Simulation summary

Formula; Space group; Functional; Lattice constant a [Å]; Lattice constant c [Å]; Density [g/cm³]; Mean distance to the nearest neighbour [Å]
MgCdHg2S4; P4mm; r²SCAN; 3.805; 11.21; 6.816; 2.674